Simulation summary

compound & case & method & remark & out-of-plane IR intensity per cell [km/mol] \\
\hline
α-cristobalite SiO2(101) with 4.9 single silanols per nm² & band of the O-C stretch of CH3 bonded to O (one mode per cell) at the reacting site after the step O-H* + Hf(MeCp)2Me(OMe) → O-Hf(MeCp)Me(OMe)* + MeCpH, 1.6 nm² cell & r²SCAN+rVV10 & not checked against measurements; the product may have lower forms & 49 \\